DFT results

An O atom (bonded to 1 In, 1 Ga and 1 Zn; to 2 In, 1 Ga and 1 Zn without the defect; 2.68 Å from the defect) at interstitial H (charge -1; as a hydroxyl; nearest metals In at 2.5 Å, Ga at 2.6 Å, Ga at 2.7 Å, In at 2.8 Å and Ga at 2.9 Å) in amorphous InGaZnO4 (a-InGaZnO4) was studied in r²SCAN (remark: not checked against measurements; a learned potential made the glass; metals trap two of the electrons, and in HSE06 such forms are almost never as stable as charge +1; without the cell's charged background, about 0.2 eV higher per unit of positive charge; with the core hole its sign may differ), where its initial-state O 1s core-level shift (CLS) from the mean O binding energy in the defect-free film equals -0.10 eV and its initial-state oxygen 1s core-electron binding energy minus that of the same atom without the defect equals -0.13 eV.